First-principles data

compound; symmetry; functional; result
Cd3AsCl3; Pnma, No. 62; r²SCAN+rVV10; "C11 52.8 GPa; C12 32.9 GPa; C13 26.5 GPa; C22 50.6 GPa; C23 26.5 GPa; C33 53.4 GPa"
V3C2; P2_1/m, No. 11; r2SCAN; ΔEf -0.5 eV per atom